According to PET-MAD-S 1.6 (machine-learned potential), monoclinic Mg₁₀AlIn₃ (#8) (remark: doubtful) has an energy of mixing from Mg5In2 and Mg5Al2 in the C2/m structure of 0.524 meV/atom.

According to LDA, monoclinic Mg₁₀Al₃In (#8) (remark: doubtful: it includes the strain energy of another functional's geometry) has an energy of mixing from Mg5In2 and Mg5Al2 in the C2/m structure of 0.419 meV/atom.